polar orthorhombic (Pca21) ZrO2 with La on 6.25% of the cation sites, Ce on 3.12% of the cation sites and compensating vacancies on 1.56% of the O sites, stress-free, one quasi-random Zr29La2CeO63 cell, single domain, axis 1 the long one and 3 along the polarization as counted from fluorite by DFT (r2SCAN) (remark: not checked against measurements) → piezoelectric stress coefficient e33 -1.46 C m⁻², piezoelectric stress coefficient e31 -1.54 C m⁻², piezoelectric stress coefficient e32 -1.73 C m⁻², piezoelectric stress coefficient e15 -0.27 C m⁻², piezoelectric stress coefficient e24 0.71 C m⁻²
CaPtGa (space group Pnma), r2SCAN structure, axes b < a < c by HSE06 + Boltzmann transport with a constant mean free path (remark: the same calculation in r2SCAN missed its lab check; the mean Hall coefficient's sign depends on the scattering that is assumed; so anisotropic that a polycrystal's value can lie far from the mean) → weak-field ordinary Hall coefficient at 295 K with the magnetic field along the a axis 0.549 ×10⁻¹⁰ m³/C, ordinary Hall coefficient R_0 at 295 K in a weak field parallel to b (negative for electron-like carriers) -1.88 ×10⁻¹⁰ m³/C, ordinary Hall coefficient R_0 in the low-field limit (T = 295 K, H ∥ c, negative for electrons) 1.01 ×10⁻¹⁰ m³/C, ordinary Hall coefficient R_0 in the weak-field limit at 295 K, averaged over directions (negative for electron-like carriers) -0.109 ×10⁻¹⁰ m³/C
bare Co(0001) slab, inhibitor layer of acetic acid (bound by AcOH → C2H3O2* + ½ H2), slab cell with a surface area of 1.47 nm² by RPBE//r2SCAN+rVV10 (remark: r2SCAN+rVV10 missed its lab check on layers' densities and losses) → stepwise reaction energy per added molecule for a coverage increase from 4.8 to 5.4 molecules/nm² 0.24 eV, stepwise reaction energy per added molecule for a coverage increase from 5.4 to 6.1 molecules/nm² 0.83 eV, stepwise reaction energy per added molecule for a coverage increase from 6.1 to 6.8 molecules/nm² 1.75 eV, stepwise reaction energy per added molecule for a coverage increase from 6.8 to 7.5 molecules/nm² 2.21 eV
amorphous GaZnO_x (Ga/Zn = 5/1), Zn atom (bonded to 4 O; to 5 O without the defect; 2.63 Å from the defect) at an O vacancy (charge 0; the missing O was bonded to 2 Ga and 2 Zn; nearest metals Ga at 1.5 Å, Ga at 1.7 Å, Zn at 2.5 Å, Zn at 2.6 Å and Ga at 3.3 Å) by DFT (r2SCAN) (remark: not checked against measurements; a learned potential made the glass; with the core hole its sign may differ) → Zn 1s binding energy shift without final-state effects, relative to the Zn average in the defect-free film 0.17 eV, ΔE_B(Zn 1s, initial state) with respect to the same site in the defect-free cell 0.17 eV
a-In–Ga–Zn–O with cation ratio In:Ga:Zn = 1:3:2, Zn atom (bonded to 6 O; 2.73 Å from the defect) at interstitial H (charge +1; as a hydroxyl; nearest metals Zn at 2.4 Å, In at 2.4 Å, Zn at 2.5 Å, Zn at 2.7 Å and Zn at 2.7 Å) by LAK on r2SCAN geometries (remark: such values missed their lab check; a learned potential made the glass) → zinc-67 quadrupolar coupling C_Q 12.5 MHz
gas-phase reaction GeMe2(OMe)2 → GeMe2(OMe) + OMe by a collision-limit estimate on CCSD(T)//PBE0-D3(BJ) (remark: not checked against measurements) → upper-bound log10 k(p→∞) at 200 °C, with k in s⁻¹ -25.2, upper-bound log10 k(p→∞) at 300 °C, with k in s⁻¹ -17.4, upper-bound log10 k(p→∞) at 400 °C, with k in s⁻¹ -11.9
a-SiCN:H with 21 at.% H (modeled as Si₄₆N₃₂C₂₆H₂₈), reaction Si-H + HF → Si-F + H2 of one molecule with one Si-H bond, at one 1.48 Å bond picked for a low product, with the attacked Si bonded to 1 H and 3 N, and the leaving H to 1 Si, before the molecule comes by r2SCAN+rVV10 (remark: the glass is a bond-switching model) → net Bader charge of the silicon atom under attack 2.99 e, leaving H Bader charge -0.68 e
Si2 Ti1 (space group Fddd), interstitial He (Heᵢ), lowest-energy site, He coordinated by 1 Ti and 2 Si, host Si pushed off lattice sites by DFT (r2SCAN) → d_min(He-Ti) 1.75 angstrom, d_min(He-Si) 2.08 angstrom, off-center displacement of He from the vacancy at the nearest ideal Si site 1.08 angstrom
gaseous BH2(SiH3)⁺, doublet, cation of: (silyl)borane by ωB97X-D3(BJ) → ZPVE 1.194 eV, smallest harmonic wavenumber 75 1/cm, maximum harmonic wavenumber ν̃_max 2830 1/cm
low-density amorphous InGaZnO₄ (5.24 g/cm³), Zn atom (bonded to 4 O; 3.74 Å from the defect) at interstitial H (charge -1; as a hydroxyl; nearest metals Ga at 2.4 Å, Zn at 2.5 Å, Ga at 3.1 Å, Ga at 3.6 Å and Zn at 3.6 Å) by DFT (r2SCAN) (remark: such values missed their lab check; a learned potential made the glass; it may ionize in a larger cell; metals trap two of the electrons, and in HSE06 such forms are almost never as stable as charge +1; includes a lasting rearrangement of the glass) → zinc-67 quadrupolar coupling C_Q 33.7 MHz, electric-field-gradient (EFG) asymmetry η 0.56
amorphous InZnO_x (In/Zn = 1/2), O atom (neighbours Zn at 1.95 Å (which has 4 O), Zn at 2.00 Å (4 O), In at 2.20 Å (4 O), In at 2.23 Å (6 O); 3.61 Å from the defect) at an O vacancy (charge +1; the missing O was bonded to 2 In and 2 Zn; nearest metals In at 1.8 Å, Zn at 2.0 Å, In at 2.6 Å, Zn at 3.0 Å and Zn at 3.0 Å) by LAK on r2SCAN geometries (remark: not checked against measurements; a learned potential made the glass; this form is never the stable one in HSE06) → contact hyperfine parameter for O-17 -38.3 MHz, smallest-magnitude ¹⁷O A-tensor principal component -25.3 MHz, oxygen-17 principal hyperfine parameter A of intermediate magnitude -25.6 MHz, largest-magnitude principal value of the ¹⁷O hyperfine tensor -63.9 MHz
an isolated pair of neutral C and Y atoms, lowest electronic state found, relative to the separate atoms by scalar-relativistic ωB97M-V (remark: not checked against measurements) → energy relative to the separated atoms at R = 1.5 Å -0.408 eV, energy relative to the separated atoms at R = 1.6 Å -1.796 eV
MeSO3H adsorbed on W(110), with half a layer of O in threefold hollows (2×1), coverage 0.88 per nm², intact by vdW-DF2 (remark: at best metastable, as a reacted form is lower in r2SCAN+rVV10) → min. d(O–W), adsorbate O to surface W 2.39 angstrom
disordered RuO₂/Ru(0001) with 3.8 OH nm⁻², a stand-in for ruthenium's native oxide, reaction HfCl4 → HfCl3* + Cl* at a full inhibitor layer of acetylacetone (enol) (bound by Hacac + OH* → C5H7O2* + H2O; 2.5 per nm²), at a gas pressure of 10 Pa, in a 1.57 nm² simulation cell by transition-state theory on optB88-vdW//r2SCAN+rVV10 (remark: not checked against measurements; its electronic state is in doubt; one patch of a glass that a learned potential made; with estimated vibrations) → log10 of the forward rate constant from the adsorbed state (s⁻¹) at 250 °C 3.5
hydrogenated amorphous silicon carbonitride (SiCN:H) with 39% H (modelled as Si36N22C28H54), reaction Si-C + CH3OH → Si-OCH3 + H-C of one molecule with one Si-C bond, at one 1.9 Å bond picked as typical, with the attacked Si bonded to 1 N and 3 C, and the leaving C to 1 H and 3 Si at angles of 104°, 110° and 121° to the bond, at the transition state by r2SCAN+rVV10 (remark: the glass is a bond-switching model) → net Bader charge of the silicon atom under attack 2.87 e, leaving C Bader charge -1.78 e, Bader charge on the O atom of the molecule -1.31 e, net Bader charge on the transferring H 0.27 e
a-In–Ga–Zn–O with cation ratio In:Ga:Zn = 4:2:3, Zn atom (bonded to 4 O; 3.23 Å from the defect) at an O vacancy holding one H (charge +1; as H on metal; the missing O was bonded to 1 In, 1 Ga and 1 Zn; nearest metals Ga at 1.8 Å, In at 2.1 Å, Zn at 2.4 Å, In at 3.2 Å and Zn at 3.3 Å) by HSE06 on r2SCAN geometries (remark: such values missed their lab check; a learned potential made the glass) → zinc-67 quadrupolar coupling C_Q -22.3 MHz
amorphous SiO2 with 4.1 OH per nm², reaction [C4H10O3P]* + Mo(CO)6 → [C4H10O3P]Mo(CO)5* + CO at a full inhibitor layer of butylphosphonic acid (bound by BuPO3H2 + OH* → PC4H10O3* + H2O; 3.4 per nm²), 1.45 nm² cell by optB88-vdW//r2SCAN+rVV10 (remark: not checked against measurements; an unconfirmed saddle; one patch of a glass that a learned potential made; the slab has a lower form) → apparent activation energy relative to the separated reactants 0.42 eV, activation energy E_a referenced to the adsorbed state 1.44 eV
isolated Hg⁰–Bi⁰ atom pair, lowest of the calculated electronic states by scalar-relativistic r2SCAN → energy separation of the two lowest-lying electronic configurations found at an internuclear distance of 2.4 Å 0.08 eV, energy separation of the two lowest-lying electronic configurations found at an internuclear distance of 2.6 Å 0.42 eV, energy separation of the two lowest-lying electronic configurations found at an internuclear distance of 2.8 Å 0.72 eV, energy separation of the two lowest-lying electronic configurations found at an internuclear distance of 3 Å 0.95 eV
zinc blende AlN with Sc on 27.1% of the cation sites, stress-free, one quasi-random Al35Sc13N48 cell by DFT (r2SCAN) (remark: not checked against measurements) → ΔE vs. wurtzite (B4) 98.1 meV per formula unit
the second transition state in the aqueous cleavage of the Ti-N bond of Ti(OH)3-NHTi(OH)3 (a cluster model of the oxidised surface of a nitride of Ti) by HF2⁻, 3 further explicit waters, etchant at 1 mol/L, a path on which the metal first binds the new group; at this point: Ti-F forms by ωB97M-V/SMD//B3LYP-D4 → Wiberg bond index (WBI) for the Ti-N bond to the departing group 0.48, partial charge on the central Ti from IAO population analysis 1.45 e, leaving N atom charge (IAO) -0.97 e, bond order (Wiberg) of the nascent Ti–F bond 0.04
amorphous HfO₂ film surface with an areal OH density of 6.7/nm², dichlorobis(cyclopentadienyl)hafnium adsorbed on a full inhibitor layer of bis(dimethylamino)dimethylsilane (bound by SiMe2(NMe2)2 + H* → SiC4H12N* + C2H7N; 1.7 per nm²), less one molecule per cell,, at a gas pressure of 10 Pa, in a 1.19 nm² simulation cell by transition-state theory on r2SCAN+rVV10 (remark: not checked against measurements; one patch of a glass that a learned potential made; with estimated vibrations) → log10(equilibrium coverage) of the molecularly adsorbed species at 250 °C, as a fraction of sites and with reactions neglected -2.0
reaction Co(Me-amd)2(g) + Al(CH3)3(g) → CoAl(s) + 2 CH3CN(g) + 5/2 C2H4(g) + 2 HCN(g) + 9/2 H2(g), Me-amd: N,N'-dimethylacetamidinate by ωB97M-V with measured sublimation enthalpies and rev-vdW-DF2's formation energy of the solid (remark: this method missed its lab check) → ΔH_r at 298 K 4.05 eV
the Al vacancy on Al-terminated P21/m AuAl(001), ideal cut, lowest-energy termination, cell with β = 92° by DFT (r2SCAN) (remark: not checked against measurements; its lowest form is 2 × Al vacancy plus Al on Au's site plus Au on Al's site plus Al adatom; a lower form of the defect may exist; may depend on the cell's size; may not be converged with the cell's size; this ideal face wouldn't be stable in equilibrium) → effective formation energy, measured from the perfectly stoichiometric bulk crystal at 300 °C -0.49 eV
elementary step AlFI* + * → AlF* + I* on Al₃Ta(110) with Al termination by rev-vdW-DF2 (remark: this method missed its lab check; the saddle has no imaginary mode on a rigid slab) → transition-state energy relative to the adsorbed reactant 0.60 eV